{"compound": "La6CO5(010) slab", "space_group": "C2/m, monoclinic", "system": "5.5 Å film", "method": "HISS", "calculated E_g [eV]": 0.00}
{"compound": "K2PdSe2", "space_group": "Cmc2_1, orthorhombic", "method": "DFT (PBEsol)", "calculated E_g [eV]": 0.97}
{"compound": "FeCoAl2", "system": "thin film exposing the (110) face, about 8 Å thick, with Ni for the outermost Co", "method": "PBEsol+DMFT", "calculated E_g [eV]": 0.00}
{"compound": "Ga4NAs2Sb(100) slab", "space_group": "I-42m, tetragonal", "system": "8.3 Å film", "method": "HSE06 hybrid DFT", "calculated E_g [eV]": 0.00}
{"compound": "CaPt2GeSi(100) slab", "space_group": "P4/nmm, tetragonal", "system": "6.4 Å film", "method": "vdW-DF3-opt2", "calculated E_g [eV]": 0.00}
{"compound": "Pd3Au3Ga2", "space_group": "P-62m", "system": "(10-10) surface, 6.1 Å film", "method": "HSE06 hybrid DFT", "calculated E_g [eV]": 0.00}
{"compound": "Mg2Pd3Sb", "space_group": "P-3m1", "method": "HSEsol+SOC", "calculated E_g [eV]": 0.00}
{"compound": "ThCrS3", "space_group": "Pnma", "system": "(001) surface, 8.8 Å film", "method": "HISS", "remark": "not the ground state; doubtful", "calculated E_g [eV]": 1.36}
{"compound": "NaAgGaBO4", "space_group": "I-4", "method": "HSE06 hybrid DFT", "calculated E_g [eV]": 3.09}
{"compound": "InGa4AsSb4", "space_group": "Cm, monoclinic", "method": "HSE06 hybrid DFT", "calculated E_g [eV]": 0.44}
{"compound": "Mo3Co2NiSi3(11-20) slab", "space_group": "P3m1, trigonal", "system": "7.6 Å film", "method": "r2SCAN meta-GGA", "calculated E_g [eV]": 0.00}
{"compound": "Be4CdTe5(100) slab", "space_group": "I-4m2, tetragonal", "system": "8.1 Å film", "method": "HSE06 hybrid DFT", "calculated E_g [eV]": 2.06}
{"compound": "YRuSb2(100) slab", "space_group": "P4/nmm, tetragonal", "system": "13.0 Å film", "method": "DFT (PBEsol)", "calculated E_g [eV]": 0.00}
{"compound": "CrPt5(110) slab", "space_group": "P4/mmm, tetragonal", "system": "3.8 Å film", "method": "HSE06 hybrid DFT", "calculated E_g [eV]": 0.00}
{"compound": "β-Cr2N", "space_group": "P-31m", "system": "(10-10) surface, 4.1 Å film", "method": "DFT-LDA", "calculated E_g [eV]": 0.00, "lab value": "bulk Cr2N (P-31m): band gap = 0 eV (metallic, no gap)"}
{"compound": "VRh", "space_group": "Cmmm", "system": "(100) surface, 17.3 Å film", "method": "HSE06 hybrid DFT", "calculated E_g [eV]": 0.00}